monolayer PtSe2 on a polar monolayer of CuInP2Se6 (√3×√3 on 1×1 cells, rotated by 30°, the polar layer strained to fit, the polar layer's dipole towards PtSe2, which lies on its side with the Cu) was studied in optB86b-vdW (remark: not checked against measurements; sensitive to the choice of valence shells), where its interlayer cohesive energy equals 22.97 meV/Å^2 and its van der Waals gap (distance between facing atomic planes) equals 3.010 Å.
a 4-layer WS2 nanosheet in an AbA-BcB-CaC-BcB arrangement (stacking listed bottom to top, anions in uppercase) was studied in optB86b-vdW (remark: not checked against measurements; this method probably binds layers somewhat too strongly), where its interlayer binding energy per unit area per interface equals 25.06 meV/Å^2.
Within optB86b-vdW, a HfS2 monolayer on a polar single-layer CuBiP2S6 substrate (cells: √3×√3 on 1×1, rotation: 30°, strained to fit: polar layer, its dipole: toward HfS2, its contact side: with Cu) (remark: not checked against measurements; this method probably binds layers somewhat too strongly) is found to have an interlayer cohesive energy of 21.62 meV/Å^2.
ZrSSe(Se-Zr-S)/ZrSe2 on sliding AbC AbC → AbC BcA, ZrSSe on top and its atoms listed from the bottom (bottom-up stacking notation, uppercase anions, strained into a commensurate 1×1 cell) was studied in r2SCAN+rVV10 (remark: not checked against measurements), where its AbC AbC stacking interlayer binding energy equals 17.80 meV/Å^2, its sliding energy barrier from AbC AbC stacking equals 30.88 meV per unit cell, its sliding barrier per unit area out of AbC AbC stacking equals 2.520 meV/Å^2, its Eb for sliding from AbC BcA stacking equals 3.81 meV per unit cell and its maximum lateral shear stress between the layers, starting from AbC AbC stacking equals 470 MPa.
a bilayer of GaSe-type Ga2SSe (Se-Ga-Ga-S from the bottom) on GaS sliding from AbbA BccB to AbbA CaaC stacking (sites lettered from the bottom, anions in capitals, strained to a common lattice) was studied in optB86b-vdW (remark: not checked against measurements; sensitive to the choice of valence shells), where its interlayer binding energy (in AbbA CaaC stacking) equals 19.12 meV/Å², its sliding barrier (out of AbbA CaaC stacking) equals 14.54 meV per unit cell, its sliding barrier per area (out of AbbA CaaC stacking) equals 1.270 meV/Å², its sliding barrier (out of AbbA BccB stacking) equals 11.49 meV per unit cell and its peak interlayer shear stress (out of AbbA CaaC stacking) equals 295 MPa.
Within rev-vdW-DF2, an antiparallel bilayer of GaSe-type AlSe on GaSe sliding from AbbA BaaB to AbbA CbbC stacking (bottom-up stacking notation, uppercase anions, strained into a commensurate 1×1 cell) (remark: not checked against measurements; sensitive to the choice of valence shells) is found to have an interlayer binding energy (in AbbA CbbC stacking) of 15.81 meV/Å², a sliding energy barrier out of the AbbA CbbC stacking of 14.03 meV per unit cell, a sliding barrier per area (out of AbbA CbbC stacking) of 1.140 meV/Å², a ΔEs per unit cell, starting from AbbA BaaB stacking of 12.80 meV per unit cell and a peak interlayer shear stress (out of AbbA CbbC stacking) of 269 MPa.
Within rev-vdW-DF2, a 4-layer stack of InSe in AbbA CaaC AbbA BaaB stacking (sites lettered from the bottom, anions in capitals) (remark: not checked against measurements; sensitive to the choice of valence shells) is found to have an interlayer binding energy per unit area per interface of 15.74 meV/Å^2.
Within rev-vdW-DF2, a bilayer of BiTeI (Te-Bi-I from the bottom) on BiTeI (I-Bi-Te from the bottom) sliding from AcB CaB to AcB AbC stacking (stacking listed bottom to top, anions in uppercase) (remark: not checked against measurements; sensitive to the choice of valence shells) is found to have an interlayer cohesive energy of 17.55 meV/Å^2, a barrier to relative in-plane translation of the layers of 30.31 meV per unit cell, an E_barrier/A for interlayer sliding of 1.846 meV/Å^2 and a theoretical shear strength for interlayer slip of 377 MPa.